r²SCAN+rVV10 gives amorphous Al₂₉Hf₉.₁Si₃.₃O₃₈.₆N₁₉.₉ (remark: a learned potential made the glass) a specific mass of 5.00 g cm⁻³. r²SCAN+rVV10 gives amorphous Ge₂Sb₂Te₅ (remark: a learned potential made the glass) a specific mass of 5.69 g cm⁻³. r²SCAN+rVV10 gives amorphous Al65Si35 oxynitride with 25% N (remark: a learned potential made the glass) a gravimetric density of 2.967 g cm⁻³, a tensile modulus of 155.705 GPa, a mean cationic coordination number ⟨CN⟩ of 4.264, a bond length (mean) of 1.778 angstrom and an energy of formation ΔE_f of -2.596 eV per atom. r2SCAN gives amorphous Fe58B26Ta16 (remark: a learned potential made the glass) a specific mass of 9.63 g cm⁻³. r²SCAN+rVV10 predicts that amorphous IGTO (Ga:In:Sn = 34:34:32) (remark: a learned potential made the glass) has a gravimetric density of 6.320 g cm⁻³, a tensile modulus of 118.206 GPa, a mean cationic coordination number ⟨CN⟩ of 5.407, a bond length (mean) of 2.051 angstrom and an energy of formation ΔE_f of -1.844 eV per atom. r²SCAN+rVV10 gives amorphous Al65Si35 oxynitride with 43% N (remark: a learned potential made the glass) a gravimetric density of 3.047 g cm⁻³, a tensile modulus of 181.642 GPa, a mean cationic coordination number ⟨CN⟩ of 4.269, a bond length (mean) of 1.802 angstrom and an energy of formation ΔE_f of -2.245 eV per atom. r²SCAN+rVV10 predicts that amorphous Si-B-Al-O (cation ratio Si:B:Al = 50:45:5) (remark: a learned potential made the glass; the cells have voids) has a specific mass of 2.11 g cm⁻³. r2SCAN gives amorphous W64Nb36 (remark: a learned potential made the glass) a gravimetric density of 14.551 g cm⁻³, a mean coordination number ⟨r⟩ of 12.83, a bond length (mean) of 2.941 angstrom and an energy of formation ΔE_f of 0.327 eV per atom. r²SCAN+rVV10 predicts that amorphous Si87Al13 oxynitride with 43% N (remark: a learned potential made the glass) has a specific mass of 2.72 g cm⁻³. a learned potential gives amorphous germanium-arsenic-antimony-selenium (12 at.% Ge, 27 at.% As, 5 at.% Sb and 56 at.% Se) a specific mass of 4.266 g cm⁻³, a total atom concentration of 32.414 atoms/nm³ and an average coordination of 2.580. r²SCAN+rVV10 predicts that amorphous Si68Mg32 oxynitride with 40% N (remark: a learned potential made the glass) has a specific mass of 2.80 g cm⁻³. r²SCAN+rVV10 predicts that amorphous Si₁₇.₄Ca₁₂.₇Al₁₂.₃O₄₀.₉N₁₆.₇ (remark: a learned potential made the glass) has a gravimetric density of 2.878 g cm⁻³, a tensile modulus of 113.401 GPa, a mean cationic coordination number ⟨CN⟩ of 4.653, a bond length (mean) of 2.006 angstrom and an energy of formation ΔE_f of -2.617 eV per atom. a learned potential predicts that amorphous Si-La-Sr-Ti-O (cation ratio Si:La:Sr:Ti = 47:36:9:8) has a specific mass of 4.233 g cm⁻³, a total atom concentration of 67.827 atoms/nm³ and a mean cationic coordination number of 5.569. r²SCAN+rVV10 gives amorphous P-doped SiO₂ (16 cation % P) (remark: a learned potential made the glass) a gravimetric density of 2.289 g cm⁻³, a tensile modulus of 59.262 GPa, a mean cationic coordination number ⟨CN⟩ of 4.015, a bond length (mean) of 1.611 angstrom and an energy of formation ΔE_f of -2.816 eV per atom. r²SCAN+rVV10 gives amorphous Ba-doped HfO₂ (11 cation % Ba) (remark: a learned potential made the glass) a specific mass of 8.74 g cm⁻³. a learned potential gives amorphous Al-Ta-Si-O (cation ratio Al:Ta:Si = 50:30:20) a specific mass of 4.326 g cm⁻³, a total atom concentration of 72.812 atoms/nm³ and a mean cationic coordination number of 4.592.